Crystal  Symmetry  Case  Theory  Remark  Result
Ta₄Ru₃RhGa₂Al₂  Imm2  -  r2SCAN  -  formation energy -0.46 eV/atom
(110) Ni₂GaSi surface  P4/mmm  thickness t = 3.9 Å  r2SCAN  -  work function 4.91 eV
Hf6InSb  Pm-3  Bi substituting for Sb, 1 in 4  r2SCAN  -  density of states within about 0.4 eV of the Fermi level 1.014 states/eV per atom
Ni₅PdGe₃  Amm2  -  r2SCAN  -  density 9.220 g/cm³; mean distance to the nearest neighbour 2.364 Å; lattice constant a 2.994 Å; lattice constant b 11.29 Å; lattice constant c 6.585 Å; mean distance from Pd to its 4 nearest neighbours 2.451 Å
Ba₈CuGa₂  C2/m  -  PET-OMat-S (machine-learned potential)  -  volume 43.5 Å³/atom
(11-20) Pt₂CuZn surface  R-3m  thickness t = 4.1 Å  r2SCAN  -  computed band gap 0.00 eV
Sc₃Mn₂PdGe₃  Amm2  -  HSE03  not the ground state  density of states within about 0.2 eV of the Fermi level 0.296 states/eV per atom; spin polarisation near the Fermi level 12.36 %; largest spin moment on one atom 3.866 μB
(001) Rh₄InSn₆ surface  I-42m  thickness t = 4.8 Å  PBEsol  -  work function 4.61 eV